[PET-OMat-S+D3(BJ) (machine-learned potential)] Tl8C4Te2SeS (R3m), -1% biaxial strain in the (11-20) plane: E_strain = 1.622 meV per atom, average in-plane stress (tensile positive) = -1.030 GPa